Calculated properties

Calculations on an O atom (bonded to 2 Ga and 1 Zn; 2.87 Å from the defect) at an O vacancy holding one H (charge +1; as H on metal; the missing O was bonded to 3 Ga; nearest metals Ga at 1.9 Å, Ga at 2.3 Å, Ga at 2.3 Å, Zn at 2.5 Å and Ga at 3.4 Å) in amorphous In-Ga-Zn oxide (In:Ga:Zn = 1:2:1) with LAK on r2SCAN geometries (remark: such values missed their lab check; a learned potential made the glass) yield a quadrupole coupling C_Q of ¹⁷O of 4.18 MHz. With rev-vdW-DF2, we obtain for Cl on S's site in free-standing monolayer GeS (puckered) a most stable charge with Fermi level in mid gap of 1 e. Calculations on CH3OH* → CH3* + OH* on Al/Ir-terminated IrAl(110) with r2SCAN+rVV10//rev-vdW-DF2 (remark: not checked against measurements) yield a reaction energy (each species adsorbed separately) of -0.67 eV. With ωB97M(2)//PBE0-D3(BJ), we obtain for the gas-phase reaction BiPh3 + HF → BiPh2F + C6H6 (remark: not checked against measurements; the barrier from the reactants' complex may be much higher) an activation enthalpy at 298 K (one step, from separated reactants) of 75.9 kJ/mol. With ωB97M-V//ωB97X-D3(BJ), we obtain for the gas-phase electron-impact dissociative ionization e + SbO2F → SbOF⁺ + O + 2e (remark: not checked against measurements; unsure, as CCSD(T) disagrees) a thermochemical threshold energy at 0 K of 12.19 eV. Calculations on La diffusion by exchange with a vacancy in Ir [Fm-3m] (on Ir's site, paired with a vacancy of Ir) with RPBE on r2SCAN geometries (remark: not checked against measurements) yield a migration barrier (in all three dimensions) of 2.28 eV and a top of the highest hop in which the guest moves (above the lowest guest-vacancy pair) of 2.28 eV. Calculations on an O atom (of a hydroxyl; neighbours In at 2.18 Å (which has 5 O), In at 2.23 Å (6 O), In at 2.52 Å (6 O); H at 0.970 Å; 0.97 Å from the defect) at interstitial H (charge +1; as a hydroxyl; nearest metals In at 2.6 Å, In at 2.6 Å, In at 2.8 Å, Ga at 3.3 Å and In at 3.3 Å) in amorphous InGaZnO4 (a-InGaZnO4) (1 eV broadening, energy scale calibrated to ZnO's measured peak) with r2SCAN with a full core hole (remark: such values missed their lab check; a learned potential made the glass) yield an onset of the O K-edge absorption (where the cross-section reaches 0.25 Mb) of 533.36 eV, a centroid of the O K-edge absorption (over 528 to 548 eV) of 539.14 eV, a peak energy of the O K-edge absorption (1st of 3 peaks) of 535.3 eV, a peak energy of the O K-edge absorption (2nd of 3 peaks) of 539.8 eV and a peak energy of the O K-edge absorption (3rd of 3 peaks) of 546.3 eV. Calculations on [Zn(H2O)6]^2+ + CH4N2S <=> [Zn(CH4N2S)(H2O)5]^2+ + H2O (aqueous) (ligand, in any protonation state: thiourea) with ωB97M-V/SMD//B3LYP-D4 with 12 explicit outer waters plus a DLPNO-CCSD(T) correction found without them (remark: the same calculation in ωB97M-V/SMD missed its lab check; the method's mean absolute error on like measurements is 2.3 log units; a structure keeps a stray imaginary mode) yield a log10 of the binding constant at 25 °C of -1.3. With transition-state theory with Eckart tunneling on r2SCAN-D4//ωB97X-D3(BJ), we obtain for the bimolecular gas-phase abstraction step SiH3 + RhCl(PF3)2 → SiH3Cl + Rh(PF3)2 (remark: not checked against measurements; in ωB97M-V at 300 °C it's limited by collisions, so only an upper bound; part of the path wasn't followed, so the barrier may be higher; overstated, as the saddle lies below the reactants) a log10 of the rate constant in cm³ molecule⁻¹ s⁻¹ (100 °C, high-pressure limit) of -9.4, a log10 of the rate constant in cm³ molecule⁻¹ s⁻¹ (200 °C, high-pressure limit) of -9.3, a log10 of the rate constant in cm³ molecule⁻¹ s⁻¹ (300 °C, high-pressure limit) of -9.3 and a log10 of the rate constant in cm³ molecule⁻¹ s⁻¹ (400 °C, high-pressure limit) of -9.3. With r2SCAN with spin–orbit coupling + Boltzmann transport with a constant mean free path, we obtain for NbIr3 [Pm-3m] (r2SCAN structure) (remark: not checked against measurements) a transverse orbital magnetoresistance Δρ/ρ (averaged over three axes, with field times mean free path at 100 T nm) of 0.38 %, a transverse orbital magnetoresistance Δρ/ρ (averaged over three axes, with field times mean free path at 1000 T nm) of 23 %, a longitudinal orbital magnetoresistance Δρ/ρ (averaged over three axes, with field times mean free path at 100 T nm) of 0.036 % and a longitudinal orbital magnetoresistance Δρ/ρ (averaged over three axes, with field times mean free path at 1000 T nm) of 1.0 %. With rev-vdW-DF2, we obtain for Br* on Mo(110) with 5.3 pre-adsorbed I* per nm² (1.12 nm² cell) (remark: the layer rearranges into a higher form than its reference, and a lower one may exist) a net Bader charge on the adsorbate of -0.51 e, a work function change on adsorption of -0.04 eV and a highest harmonic wavenumber of the adsorbate of 165 cm-1. With DFT (r2SCAN), we obtain for a silicon–oxygen divacancy (V_Si–V_O) in alpha-quartz SiO2 (charge -2) a Bader charge of O (one atom 4.7 Å from the defect's centre) of -1.59 e, a Bader charge of O (one atom 4.8 Å from the defect's centre) of -1.61 e, a Bader charge of Si (one atom 4.9 Å from the defect's centre) of 3.23 e, a Bader charge of O (one atom 5.6 Å from the defect's centre) of -1.61 e, a Bader charge of O (one atom 6.0 Å from the defect's centre) of -1.62 e and a Bader charge of Si (one atom 6.2 Å from the defect's centre) of 3.22 e. Calculations on a Zn atom (neighbours O at 1.91, 1.91 and 1.93 Å; nearest metal Zn at 2.91 Å; 2.23 Å from the defect) at an O vacancy (charge +1; the missing O was bonded to 2 Ga and 1 Zn; nearest metals Ga at 1.8 Å, Zn at 2.2 Å, Ga at 2.9 Å, Zn at 2.9 Å and Ga at 3.2 Å) in amorphous Ga-Zn oxide (Ga:Zn = 1:1) with DFT (r2SCAN) (remark: a learned potential made the glass; this form is never the stable one in HSE06) yield a net s spin on the atom (in its PAW sphere) of 0.007 electrons, a net p spin on the atom (in its PAW sphere) of 0.012 electrons and a net d spin on the atom (in its PAW sphere) of 0.011 electrons. Calculations on aqueous [WO(OH)(H2O)4]²⁺ (distorted octahedral, doublet) with B3LYP-D4/C-PCM with no outer waters yield a O-H bond length of the most positive H of 0.975 Å, a zero-point energy of 303.7 kJ/mol and a coordination number of W of 6. Calculations on a Ga atom (with a share of the trapped electrons; neighbours O at 1.86, 1.93 and 1.95 Å; nearest metal Ga at 2.50 Å; 1.68 Å from the defect) at an O vacancy (charge 0; the missing O was bonded to 2 Ga and 1 Zn; nearest metals Ga at 1.3 Å, Ga at 1.7 Å, Zn at 2.3 Å, Ga at 3.1 Å and Zn at 3.1 Å) in amorphous multicomponent oxide with In, Ga and Zn cations in a mole ratio of 1:3:6 with LAK on r2SCAN geometries (remark: such values missed their lab check; a learned potential made the glass) yield a quadrupole coupling C_Q of ⁷¹Ga of -25.0 MHz and a field-gradient asymmetry η of 0.17. Calculations on an In atom (bonded to 5 O; 3.95 Å from the defect) at an O vacancy holding two H (charge 0; as two H on metals; the missing O was bonded to 2 Ga and 1 Zn; nearest metals Ga at 1.9 Å, Zn at 1.9 Å, Ga at 2.2 Å, Ga at 2.8 Å and In at 3.6 Å) in amorphous In-Ga-Zn oxide (In:Ga:Zn = 2:1:1) with HSE06 on r2SCAN geometries (remark: such values missed their lab check, which had only other elements; a learned potential made the glass; includes a lasting rearrangement of the glass) yield a quadrupole coupling C_Q of ¹¹⁵In of 145 MHz. With DFT-PBEsol, we obtain for a (110) MgO/BeO superlattice in the rock-salt structure (2 and 2 cation planes in turn, stress-free) (remark: not checked against measurements; the rock-salt cell is probably only metastable) an energy relative to 0.5 rock-salt MgO + 0.5 wurtzite BeO of 428.5 meV per formula unit. With HSE06 on r2SCAN+rVV10 geometries, we obtain for a free-standing ZrO2 slab (parent phase: polar orthorhombic Pca21, orientation: (101), cation layers: 6) (polar axis c, with 1 × (OH⁻ added on the positive face and H⁺ added on the negative face) per 37 Å² cell) (remark: not checked against measurements; sensitive to the arrangement of H; the k-mesh can miss a band edge) an ionisation energy (polarization's positive face) of 6.86 eV, an ionisation energy (polarization's negative face) of 6.83 eV, an electron affinity (polarization's positive face) of 1.69 eV, an electron affinity (polarization's negative face) of 1.66 eV and a computed band gap (counting any surface states) of 5.17 eV. Calculations on charge-compensated La/Si co-doped polar orthorhombic Hf0.5Zr0.5O2 (Pca2_1) with La on 12.5% and Si on 6.25% of cation sites and vacancies on 3.12% of O sites (stress-free, one quasi-random Hf13Zr13La4Si2O62 cell, single domain, axis 1 the long one and 3 along the polarization as counted from fluorite) with r2SCAN+rVV10 (remark: not checked against measurements) yield an elastic constant C11 of 293 GPa, an elastic constant C22 of 294 GPa, an elastic constant C33 of 316 GPa, an elastic constant C23 of 106 GPa, an elastic constant C13 of 110 GPa and an elastic constant C12 of 118 GPa. Calculations on the reaction [C2H5S]* + Ru(tmm)(CO)3 → [C2H5S]Ru(tmm)(CO)2* + CO (Ru(tmm)(CO)3 = tricarbonyl(trimethylenemethane)ruthenium) at a full inhibitor layer of ethanethiol (bound by EtSH → C2H5S* + ½ H2; 5.0 per nm²) on clean TiN (100) facet (1.78 nm² cell) with r2SCAN+rVV10 (remark: an unconfirmed saddle; other bonds change too) yield a reacting Ru-S distance at the transition state of 3.07 Å and a reacting Ru-C distance at the transition state of 2.52 Å. Calculations on the aqueous cleavage of the Ga-As bond of Ga(OH)2(H2O)-AsH2 (a cluster model of GaAs) by OH⁻ (3 further explicit waters, etchant at 1 mol/L, hydrolysis) with PBE0-D3(BJ)/SMD//B3LYP-D4 (remark: this method missed its lab check; the metal has fewer neighbors than in many solids, so may react far more easily than its film; the metal may hold too few waters; ωB97M-V's barriers on metals are below measured ones) yield a Gibbs energy barrier at 25 °C (largest rise from the reactants or any minimum reached first) of 82.3 kJ/mol and a log10 of the Eyring rate per bond in s⁻¹ (25 °C, 1 mol/L of etchant) of -1.6. Calculations on dissociative ionization of gaseous SiH(SiH3)2 to SiH3SiH⁺ + SiH3 + 2e⁻ by electron impact with ωB97M-V//ωB97X-D3(BJ) (remark: not checked against measurements) yield a thermochemical threshold energy at 0 K of 10.70 eV. Calculations on the aqueous equilibrium [Ru(H2O)6]³⁺ + C6H6NO6³⁻ ⇌ [Ru(C6H6NO6)(H2O)2] + 4 H2O (ligand, in any protonation state: nitrilotriacetate) with ωB97M-V/SMD//B3LYP-D4 with no outer waters (remark: this method missed its lab check; the method's mean absolute error on like measurements is 8.1 log units) yield a log10 of the binding constant at 25 °C of 55.6 and a standard Gibbs energy of reaction at 25 °C of -317.1 kJ/mol. Calculations on the antipolar Pbca phase of HfO2 with Ca and Mo substituted on 6.25% and 6.25% of the cation sites, respectively (stress-free, one quasi-random Hf28Ca2Mo2O64 cell) with HSE06 on r2SCAN+rVV10 geometries (remark: not checked against measurements) yield a highest filled level relative to the polar Pca21 phase's (aligned at the anions) of -0.04 eV and a lowest empty level relative to the polar Pca21 phase's (aligned at the anions) of -0.09 eV. With r2SCAN on HSE06 geometries, we obtain for a vacancy of Si in 3C-SiC [F-43m] (3C polytype, charge +1, spin 1/2, about C2v symmetry, nucleus: C with 4 Si at 1.89 to 1.90 Å, 2.94 Å from the atom with the most spin, mean of 4 alike) (remark: a lower, rearranged state exists; the state is in doubt; may be spin-contaminated) a net spin on the atom (in its Voronoi cell) of 0.041 electrons. With HSE06 on r2SCAN+rVV10 geometries, we obtain for nonpolar layered hexagonal Al0.67Sc0.33N in which the layers are held flat, zinc substitutes for 6.25% of the cations and 2.08% of the nitrogen sites are left empty to compensate (stress-free, one quasi-random Al29Sc16Zn3N47 cell) (remark: this method missed its lab check) a computed band gap (counting any defect levels) of 1.30 eV. With DFT (r2SCAN), we obtain for P-substituted 3C-SiC (F-43m) at a doping level of 1.5×10²¹ atoms/cm³ (3.12% of C lattice positions) (periodic array of neutral dopants, at the undoped r2SCAN lattice, no spin-orbit coupling) (remark: not checked against measurements) a shift on doping of the lowest level into which the conduction band edge splits of -0.296 eV, a spectral weight of the lowest level into which the conduction band edge splits of 33 %, a shift on doping of the second-lowest level into which the conduction band edge splits of -0.018 eV and a spectral weight of the second-lowest level into which the conduction band edge splits of 66 %. With HSE06//r2SCAN+rVV10, we obtain for the reaction OH(surface) + 1/2 F2(g) → F(surface) + 1/2 O2(g) + 1/2 H2(g) on OH-covered anatase TiO2(001) with 4.7 nm⁻² on-top OH, after one-for-one F-for-OH exchange of 4.7 OH nm⁻² (1.28 nm² cell) (remark: not checked against measurements) a mean reaction energy (from zero up to this coverage) of -0.65 eV. With DFT-PBEsol, we obtain for a substitutional Sn impurity (Sn_Al) in fcc Al (remark: this method missed its lab check) a relaxation volume of 11.1 Å³, a slope of the formation energy with tensile biaxial strain in the (111) plane of -64 meV/% and a slope of the formation energy with tensile strain under uniaxial stress along [100] of -17 meV/%. With r2SCAN+rVV10 + harmonic transition-state theory on rescaled rev-vdW-DF2 geometries and vibrations, we obtain for inward transport of hydrogen atoms at the (100)-oriented palladium surface (1.6 H atoms/nm², from its most stable site on the surface to that up to 2.15 Å deep, no tunneling) a log10 of the rate constant in s⁻¹ (200 °C) of 8.5, a log10 of the rate constant in s⁻¹ (300 °C) of 9.3 and a log10 of the rate constant in s⁻¹ (400 °C) of 9.8. With rev-vdW-DF2, we obtain for surface decomposition of SiCl2CH3* to SiClCH3* + Cl* on the Si termination of NbSi2(10-12) (remark: this method missed its lab check) an activation barrier from the adsorbed reactant of 0.15 eV. Calculations on one Y atom on unsupported monolayer h-BN with one missing B atom with rev-vdW-DF2 on r2SCAN+rVV10 geometries (remark: not checked against measurements; leaving the opening costs more) yield a barrier to pass through the sheet from where it lands of 3.37 eV.